Simulation summary

Compound  Symmetry  System  Functional  Remark  Highest zone-center phonon frequency [cm⁻¹]
MoSi2-type Ti₂Pd  -  (110) plane strained biaxially by +0.75%  DFT-PBEsol  without LO-TO splitting  314
rhombohedral BiCu₂Sn₄  R3̄m  -  SevenNet-0 (machine-learned potential)  without LO-TO splitting  134
rock-salt yttrium nitride  Fm3̄m  -  DFT-PBEsol  without LO-TO splitting  182
tetragonal SrRu₂GeAs  I4mm  -  HISS  without LO-TO splitting  296
trigonal Na₂YScS₄  P3̄m1  -  DFT-PBEsol  without LO-TO splitting  348
tetragonal Cu₃InAl₂  P4/mmm  -  PET-OMat-S (machine-learned potential)  without LO-TO splitting  279
CsCl-type RhIn  Pm-3m  -0.8% biaxial strain in the (110) plane  PET-OMat-S (machine-learned potential)  without LO-TO splitting  175
ZrAuInSn  Pmmm  -  PET-OMat-S (machine-learned potential)  without LO-TO splitting  188